DFT results

r²SCAN run on SrAu₅In₂ in No. 71 finished: resistivity times mean free path along worst axis = 18.3 ×10⁻¹⁶ Ω m²
r²SCAN run on HfTaNb6 in Amm2 finished: resistivity times mean free path along worst axis = 7.67 ×10⁻¹⁶ Ω m²
r²SCAN run on Y₂Pt₃CuGa₄ in No. 115 finished: resistivity times mean free path along worst axis = 34.1 ×10⁻¹⁶ Ω m²
r²SCAN run on LaCuAs in No. 194 finished: resistivity times mean free path along worst axis = 22.5 ×10⁻¹⁶ Ω m²
r²SCAN run on CoIr₂ in No. 63 finished: resistivity times mean free path along worst axis = 14.2 ×10⁻¹⁶ Ω m²
r2SCAN+rVV10 run on TaSe₂S in No. 63 finished: resistivity times mean free path along worst axis = 162 ×10⁻¹⁶ Ω m²
r²SCAN run on Hf3InC in Cmcm finished: resistivity times mean free path along worst axis = 37.5 ×10⁻¹⁶ Ω m²
r²SCAN run on Sr2RhAgN in P4/mmm finished: resistivity times mean free path along worst axis = 34.8 ×10⁻¹⁶ Ω m²